Simulation summary

Zr₂HfSiO₈ (space group Amm2) was studied in r2SCAN meta-GGA, where its density equals 6.653 g/cm³, its mean distance to the nearest neighbour equals 1.911 Å, its lattice constant a equals 3.606 Å, its lattice constant b equals 6.651 Å, its lattice constant c equals 10.76 Å and its mean distance from the Si site to its 4 nearest neighbours equals 1.815 Å.

Li2GeWSe6 (space group R3) was studied in DFT (PBE) (remark: doubtful: it includes the strain energy of another functional's geometry), where its formation energy equals -0.43 eV per atom.